We ran GW (G₀W₀@r2SCAN) on Cs₂K₂Mg₄SbP₃ (I4mm, #107) and found that its computed band gap is 2.2 eV. We ran PET-OMAD-S (machine-learned potential) on Zr₂Nb₂CN₃ (P4mm, #99) and found that its shear modulus (Hill average) is 144.7 GPa, its Young's modulus (Hill average) is 362.6 GPa, its elastic constant C11 is 442.4 GPa, its elastic constant C12 is 225.9 GPa, its elastic constant C13 is 90.81 GPa and its elastic constant C33 is 506.9 GPa. We ran SevenNet-0 (machine-learned potential) on Lu₆WS₁₂ (R3̄, #148) and found that its lowest optical phonon at the zone centre (negative if imaginary) is 53.84 cm⁻¹. When LuZrTi₂P₂ (I4mm, #107) is calculated with PBEsol, the density of states within about 0.2 eV of the Fermi level is 0.721 states/eV per atom, the shear modulus (Hill average) is 85.95 GPa, the Young's modulus (Hill average) is 213.4 GPa, the elastic constant C11 is 212.8 GPa, the elastic constant C12 is 119.9 GPa and the elastic constant C13 is 73.69 GPa.